Formula & Space group & Theory & Result \\
\hline
Mg2HgS3 & Fdd2 & r2SCAN & mean atoms-in-molecules (AIM) basin volume for Mg 6.4 Å³; mean atoms-in-molecules (AIM) basin volume for Hg 25.2 Å³; mean atoms-in-molecules (AIM) basin volume for S 34.7 Å³ \\
BiMoS & C2/m & r²SCAN+rVV10 & elastic stiffness constant C44 48.6 GPa; elastic stiffness constant C55 34.4 GPa; elastic stiffness constant C66 20.9 GPa; elastic stiffness constant C15 -15.7 GPa; elastic stiffness constant C25 -2.0 GPa; elastic stiffness constant C35 -29.4 GPa \\
C12H9ClN2O4 & P-1 & r²SCAN+rVV10 & 2p-projected electron count per N site in the occupied bands 3.4; band center ε_2p − E_VBM of occupied N states -5.56 eV; 3p-projected electron count per Cl site in the occupied bands 1.4; band center ε_3p − E_VBM of occupied Cl states -7.95 eV \\
CaPdCuAs2 & I-4m2 & r2SCAN & formation enthalpy -0.68 eV atom⁻¹ \\
La5Al2Sn5 & C2/m & r2SCAN & elastic stiffness constant C44 36.2 GPa; elastic stiffness constant C55 20.4 GPa; elastic stiffness constant C66 47.8 GPa; elastic stiffness constant C15 3.2 GPa; elastic stiffness constant C25 -11.3 GPa; elastic stiffness constant C35 9.9 GPa \\
La2I5 & P21/m & HSE06 & calculated direct band gap 0.88 eV; calculated band gap in the presence of spin-orbit coupling 0.70 eV \\
YCmSe3 & Cmcm & HSE06 & calculated VBM–CBM gap 1.20 eV \\
AcInIO6 & P312 & HSE06 & size of the largest magnetic moment inside any oxygen atomic sphere 0.13 Bohr magnetons; size of the largest magnetic moment inside any iodine atomic sphere 0.11 Bohr magnetons \\
La6InSi2 & Immm & r2SCAN & Curie–Weiss temperature 21 K \\
Fr3PaSe4 & Cmmm & r²SCAN+rVV10 & mh* along b 0.75 m₀; hole eff. mass (a direction) 1.2 m₀; hole effective mass along the c axis 1.3 m₀ \\
Pb2CuO2BrCl & Cm & HSE06 & calculated VBM–CBM gap 2.12 eV \\
Zr2Ni3Ga & P63/mmc & r2SCAN & volume-normalised absorption cross-section of a small spherical particle in water over 400–700 nm 13 μm²/μm³; volume-normalised absorption cross-section of a small spherical particle in water over 700–1350 nm 3.9 μm²/μm³ \\
Na4BaBi2 & R-3m & r²SCAN+rVV10 & formation enthalpy -0.69 eV atom⁻¹ \\
SrCu3Sb2 & C2/m & r2SCAN & ε2^inter(0.5 eV) 22; ε2^inter(0.75 eV) 21; ε2^inter(1 eV) 16; ε2^inter(1.25 eV) 14; ε2^inter(1.5 eV) 13; ε2^inter(2 eV) 15 \\
Al5O3N3 & Pmm2 & r2SCAN & mean atoms-in-molecules (AIM) basin volume for Al 3.7 Å³; mean atoms-in-molecules (AIM) basin volume for O 17.8 Å³; mean atoms-in-molecules (AIM) basin volume for N 17.3 Å³ \\
Cu3Co9O16 & C222 & r²SCAN+U & mean atomic volume 9.3 A^3/atom \\